r2SCAN+rVV10 gives a surface O atom (bonded to Ga, and to Ta of the adsorbate; 0.6 Å above the adsorbate-free surface's top heavy atom) beside the adsorbed product of the step O-H* + O-Ta(NtBu)(NEt2)2* → (O)2Ta(NtBu)(NEt2)* + HNEt2 (earlier: Ta(NtBu)(NEt2)3 binds at O-H and loses NEt2 as HNEt2) on amorphous InGaZnO4 with 6.9 OH per nm² (coverage 0.86 per nm²) (remark: one small patch, and a learned potential made the glass; the surface is metastable, as it has a lower form; the product may have lower forms) an O-Ga bond distance of 1.80 angstrom and an O(surface)-Ta(adsorbate) bond distance of 1.95 angstrom.